DFT results

At the r²SCAN+U level, CaFe(SO4)2 (C2/m) shows a principal component of the electric field gradient at the sulfur site of -2.07 ×10²¹ V/m², a η of the EFG at S of 0.14, an absolute value of eQV_zz/h at the sulfur nucleus of 3.48 MHz and a highest-frequency S NQR line of 1.75 MHz.
According to r2SCAN, LaGdO3 (No. 62) has a principal component of the electric field gradient at the lanthanum site of -17.3 ×10²¹ V/m², a η of the EFG at La of 0.61, an absolute value of eQV_zz/h at the lanthanum nucleus of 86.0 MHz, a highest-frequency La NQR line of 17.7 MHz, a principal component of the electric field gradient at the gadolinium site of 9.09 ×10²¹ V/m² and a η of the EFG at Gd of 0.63.
According to r2SCAN, YCo2Zn9 (No. 141) has a principal component of the electric field gradient at the yttrium site of 0.18 ×10²¹ V/m², a η of the EFG at Y of 0.00, a principal component of the electric field gradient at the cobalt site of -6.16 ×10²¹ V/m², a η of the EFG at Co of 0.68, an absolute value of eQV_zz/h at the cobalt nucleus of 62.5 MHz and a highest-frequency Co NQR line of 12.7 MHz.
According to r²SCAN+rVV10, C2H4K2N8O2 (P21/c) has a principal component of the electric field gradient at the oxygen site of -13.0 ×10²¹ V/m², a η of the EFG at O of 0.76, an absolute value of eQV_zz/h at the oxygen nucleus of 8.08 MHz and a highest-frequency O NQR line of 2.22 MHz.